diamond-cubic germanium, Sb–vacancy complex (Sb<sub>Ge</sub>–V<sub>Ge</sub>), at the measured lattice, charge -3 by DFT-r2SCAN (remark: such values missed their lab check; one k-point can split like atoms by about 0.3 eV) => initial-state Ge 2p core-level binding energy shift relative to the pristine crystal, averaged over 2 atoms at 2.5 Å from the defect center (lower value of 2 inequivalent site types at that distance) -1.10 eV, initial-state ΔE<sub>B</sub>(Ge 2p) w.r.t. perfect crystal (one atom at r = 2.5 Å from defect center, higher-valued of 2 site types at this r) -0.98 eV, initial-state Ge 2p core-level shift (CLS) in binding energy vs. pristine bulk, mean over 3 atoms 3.3 Å from the defect centre -0.51 eV, initial-state Ge 2p core-level shift (CLS) in binding energy vs. pristine bulk, mean over 6 atoms 4.0 Å from the defect centre -0.71 eV, initial-state Ge 2p core-level shift (CLS) in binding energy vs. pristine bulk, mean over 3 atoms 4.7 Å from the defect centre -0.72 eV
Y/Nb co-doped orthorhombic Pbcn HfO<sub>2</sub> with 6.25% Y and 6.25% Nb on the cation sites, clamped to the polar phase's (001) plane at -2% biaxial strain, in its own lowest orientation, one quasi-random Hf28Y2Nb2O64 cell by DFT-PBEsol (remark: not checked against measurements) => shortest lattice parameter of the pseudocubic cell 4.929 Å, intermediate edge length of the pseudocubic cell 5.131 Å, longest cell edge in the pseudocubic setting 5.737 Å
(0001)-cut slab of B4 (wurtzite, P63mc) ZnO with 6 cationic layers and vacuum on both sides, 2×2 cell, with 4 × (Cl⁻ added on the positive face and H⁺ added on the negative face) per 36 Å² cell by r2SCAN+rVV10 (remark: not checked against measurements) => average bond length d<sub>avg</sub> in cation layer 1 counted from the face on the positive side of the polarization 2.097 Å, average bond length d<sub>avg</sub> in cation layer 2 counted from the face on the positive side of the polarization 1.971 Å, average bond length d<sub>avg</sub> in cation layer 3 counted from the face on the positive side of the polarization 1.971 Å, average bond length d<sub>avg</sub> in cation layer 4 counted from the face on the positive side of the polarization 1.971 Å, average bond length d<sub>avg</sub> in cation layer 5 counted from the face on the positive side of the polarization 1.972 Å, average bond length d<sub>avg</sub> in cation layer 6 counted from the face on the positive side of the polarization 2.015 Å
reaction between N,N′-dimethylacetamidinate (Me-amd*) and O* forming CH<sub>3</sub>NC(CH<sub>3</sub>)NCH<sub>2</sub>* and OH* on Cu(111), Me-amd: N,N'-dimethylacetamidinate by rev-vdW-DF2 => breaking C-H bond distance at the TS 1.45 Å, H–O distance in the transition state, forming bond 1.16 Å, absolute value of the transition-state imaginary frequency, frozen slab 1192 cm^-1, net atomic Bader charges summed over the adsorbate in the transition state -1.08 e, zero-point energy correction to the forward activation energy -0.16 eV